Computed values

r2SCAN+U run on BaNiIrO6 (P312) finished: quadrupole coupling size (Ni) = 0.472 MHz, highest NQR line (Ni) = 0.273 MHz, field gradient Vzz (O) = -7.89 ×10²¹ V/m², field gradient's asymmetry (O) = 0.75, quadrupole coupling size (O) = 4.88 MHz, highest NQR line (O) = 1.35 MHz
r2SCAN+rVV10 run on SrLaTe2 (P-3m1) finished: bulk modulus = 47 GPa
HSE run on LiAgGaBr5 (C2/c) finished: theoretical least direct gap = 3.88 eV, theoretical band gap with spin-orbit coupling = 3.85 eV
r2SCAN+rVV10 run on KMgAlSb2 (C2/m) finished: electrons per atom (filled shells, K 3p) = 6.0, band centre from the valence band top (filled shells, K 3p) = -14.59 eV, electrons per atom (filled shells, Al 3p) = 2.0, electrons per atom (filled shells, Sb 5s) = 1.6, band centre from the valence band top (filled shells, Sb 5s) = -8.85 eV, electrons per atom (filled shells, Sb 5p) = 4.3
r²SCAN run on BaMgPd2Ga2 (P-3m1) finished: bulk modulus = 63 GPa
r²SCAN run on Y2Ni4Al3 (Cmce) finished: mean Bader charge (Y) = 1.60 e, mean Bader charge (Ni) = -1.71 e, mean Bader charge (Al) = 1.21 e
r2SCAN+U run on ZnFe2F6 (P21/c) finished: formation energy = -2.51 eV/atom
r²SCAN run on Ca2Ni3Zn2 (C2/m) finished: interband ε2 (3 eV) = 11, interband ε2 (5 eV) = 3.4
r²SCAN run on BiMgO3 (Pnma) finished: quadrupole coupling size (Mg) = 4.41 MHz, highest NQR line (Mg) = 1.21 MHz
r2SCAN + spin-orbit coupling run on BaAg8S5 (P21/m) finished: valence spin splitting = 0.00 meV, valence spin splitting coefficient α = 0.00 eV Å, conduction spin splitting = 0.00 meV, conduction spin splitting coefficient α = 0.00 eV Å
r²SCAN run on Sc4Co2CuGa (R-3m) finished: interband ε2 (0.5 eV) = 55, interband ε2 (0.75 eV) = 46, interband ε2 (1 eV) = 26, interband ε2 (1.25 eV) = 17, interband ε2 (1.5 eV) = 10, interband ε2 (2 eV) = 17
r²SCAN run on Co4CuGa5 (P4/mmm) finished: theoretical band gap = 0.00 eV